DFT results

In2O3 (C2/m), (100) surface, 19.3 Å film by MACE-MPA-0 (machine-learned potential) -> surface energy 0.51 J m⁻²
CuRu(10-10) (R-3m, no. 166), 5.3 Å film by DFT-PBEsol -> surface energy 2.52 J m⁻²
zinc-blende ZnS (F-43m), (110) surface, 3.8 Å film by DFT-r2SCAN -> surface energy 0.44 J m⁻²
tantalum nitride (TaN) (P63/mmc, no. 194), (10-10) surface, 10.0 Å film by DFT-PBE (remark: doubtful: it includes the strain energy of another functional's geometry) -> surface energy 2.36 J m⁻²
loellingite iron diarsenide(010), 9.0 Å film by DFT-PBE (remark: doubtful) -> surface energy 1.28 J m⁻²
1T-rhodium ditelluride(11-20), 9.8 Å film by DFT-PBEsol -> surface energy 0.94 J m⁻²
Ca2NBr (R-3m), (11-20) surface, 5.5 Å film by PBE+D4 (remark: doubtful: it includes the strain energy of another functional's geometry) -> surface energy 0.95 J m⁻²
TiNbO4 (Cmmm), (100) surface, 9.9 Å film by DFT-r2SCAN -> surface energy 1.01 J m⁻²
TiWO4(100) (I-4m2, no. 119), 5.8 Å film by DFT-r2SCAN (remark: doubtful: it includes the strain energy of another functional's geometry) -> surface energy 1.43 J m⁻²
nickel monosilicide (NiSi) (Pmmn, no. 59), (001) surface, 14.0 Å film by DFT (LDA) (remark: doubtful: it includes the strain energy of another functional's geometry) -> surface energy 2.23 J m⁻²
CuTa(10-10) (R-3m, no. 166), 6.4 Å film by EAM (force field) -> surface energy 1.74 J m⁻²
Al4N3F3(100) (C2, no. 5), 16.2 Å film by DFT-PBEsol -> surface energy 1.86 J m⁻²
rutile ruthenium dioxide(001), 4.6 Å film by MACE-MPA-0 (machine-learned potential) -> surface energy 1.74 J m⁻²
AgFeAs (P4/nmm), (001) surface, 12.0 Å film by MACE-MPA-0 (machine-learned potential) -> surface energy 0.55 J m⁻²
ordered Mg0.5Cd0.5S(11-20) (P3m1, no. 156), 6.2 Å film by PBE+D3(BJ) (remark: doubtful: it includes the strain energy of another functional's geometry) -> surface energy 0.63 J m⁻²
silver pertechnetate (AgTcO4) (I41/a, no. 88), (001) surface, 11.1 Å film by DFT (LDA) -> surface energy 0.39 J m⁻²
rock-salt zirconium nitride(110) (Fm-3m, no. 225), 11.4 Å film by WC (remark: doubtful: it includes the strain energy of another functional's geometry) -> surface energy 2.85 J m⁻²
thortveitite-type yttrium disilicate(110), 16.1 Å film by DFT (LDA) (remark: doubtful: it includes the strain energy of another functional's geometry) -> surface energy 1.24 J m⁻²
ordered ZnSe0.4Te0.6(11-20) (R3m, no. 160), 8.5 Å film by PET-MAD-S 1.6 (machine-learned potential) -> surface energy 0.34 J m⁻²
ZrTiN2 (R-3m), (10-10) surface, 3.6 Å film by DFT-PBE (remark: doubtful: it includes the strain energy of another functional's geometry) -> surface energy 2.66 J m⁻²
KSn2AsBr2 (P-6m2), (11-20) surface, 4.2 Å film by PET-OMAD-S (machine-learned potential) -> surface energy 0.23 J m⁻²
rock-salt strontium telluride(110), 4.7 Å film by PET-OMat-S (machine-learned potential) -> surface energy 0.45 J m⁻²
B2 AlIr(110) (Pm-3m, no. 221), 19.0 Å film by DFT-PBE (remark: doubtful: it includes the strain energy of another functional's geometry) -> surface energy 1.85 J m⁻²
PtHfGe2(100) (Pmn21, no. 31), 7.6 Å film by PET-MAD-S 1.6 (machine-learned potential) -> surface energy 1.43 J m⁻²
AlInSc3N5(110) (I4mm, no. 107), 4.4 Å film by PET-OMat-S (machine-learned potential) -> surface energy 0.93 J m⁻²
eta2-CuAl(100), 15.9 Å film by MACE-MPA-0 (machine-learned potential) -> surface energy 1.42 J m⁻²
rock-salt hafnium nitride(001) (Fm-3m, no. 225), 9.1 Å film by DFT-PBEsol -> surface energy 1.80 J m⁻²
rock-salt nickel oxide(110), 7.2 Å film by rev-vdW-DF2 (remark: doubtful: it includes the strain energy of another functional's geometry) -> surface energy 1.09 J m⁻²
zinc-blende InP (F-43m), (110) surface, 16.8 Å film by DFT-PBE -> surface energy 0.58 J m⁻² [experiment: surface energy = 0.86 J/m² ((110) face, fracture surface energy)]
ordered PbSe0.5Te0.5(001) (P-1, no. 2), 7.3 Å film by DFT-r2SCAN -> surface energy 0.39 J m⁻²
Ga2CO(11-20) (R3m, no. 160), 6.6 Å film by WC (remark: doubtful: it includes the strain energy of another functional's geometry) -> surface energy 1.37 J m⁻²
TiGeSb(100) (P4/nmm, no. 129), 3.7 Å film by DFT-PBE (remark: doubtful: it includes the strain energy of another functional's geometry) -> surface energy 1.05 J m⁻²